Task: estimate the HISS result for aragonite CaCO$_{3}$ (#62).
Answer: calculated bandgap energy 7.26 eV